Computed values

| Crystal | Symmetry | Method | Remark | ΔE (vs. R3c phase) [meV per atom] |
|---|---|---|---|---|
| orthorhombic AgNO3 (silver nitrate) | P2_12_12, #18 | r²SCAN | doubtful: it includes the strain energy of another functional's geometry | 19.54 |